Sc2SeTe2, 2D sheet, in-plane uniaxial ε = +1%, ⊥ shortest lattice translation
functional: DFT-HSE06
calculated E_g: 1.45 eV

orthorhombic intermetallic CoPtPdRu (space group Pmmm, orthorhombic)
functional: LDA (VWN)
magnetization M: 0.64 Bohr magnetons per atom

monoclinic intermetallic Ag5CuSn2 (space group Pm, monoclinic), -1.5% [001] uniaxial strain
functional: DFT (LDA)
cell parameter a: 5.031 Å
b: 4.644 Å
length of lattice vector c: 5.778 Å
crystal density: 10.34 g/cm³
mean nearest-neighbor separation: 2.817 Å
minimum first-shell distance around Cu: 2.810 Å

Ta3Mo3Ga2C4 (space group P3m1), on the lattice of Ta3Mo3Al2C4
functional: DFT-PBEsol
mean nearest-neighbor separation: 2.247 Å
avg. NN distance at the Ga site (12 neighbors): 2.926 Å